Computed values

We ran r2SCAN+rVV10 on AsSe$_{3}$SnTl in P2$_{1}$/m and found that its enthalpy of formation is -0.31 eV/atom.
We ran r2SCAN on IrRu$_{6}$V$_{5}$ in Immm and found that its enthalpy of formation is -0.29 eV/atom.